Calculations on Pt6Ir4AlCo (Amm2, orthorhombic) with r²SCAN+rVV10 (remark: not the ground state; doubtful: it includes the strain energy of another functional's geometry) yield an energy of mixing ΔE_mix (reference states: Pt3Ir2Al and Pt3Ir2Co, both in space group Cmmm) of -1.128 meV atom⁻¹.